Calculated properties

formula  functional  shortest nearest-neighbour distance across the interface [Å]  interfacial dipole shift [eV]
Pm-3m MgPd(110) on R-3c NdAlO₃(10-14)  r²SCAN+rVV10  1.96  0.530
P6₃/mmc Ti₂GaN(0001) on Fm-3m Na₂O(111)  r²SCAN+rVV10  3.17  2.14
Fm-3m Au(111) on I41/a ZrGeO4(103), fit 3  r²SCAN+rVV10  2.23  -1.26
Pm-3m LaPd₃(110) on Ia-3 La₂O₃(110)  r²SCAN+rVV10  2.36  1.39
Pm-3m TiRu(111) on Pnma BiF3(100)  r²SCAN+rVV10  1.99  -1.56
Fm-3m NbN(100) on Cmcm CaSO₄(010)  r²SCAN+rVV10  2.29  0.420
Fm-3m Co₂MnGa(100) on P4/nmm LaSF(001)  r²SCAN+rVV10  2.30  -0.202
Fm-3m Al(111) on R-3m KPrS₂(0001)  r²SCAN+rVV10  3.53  1.56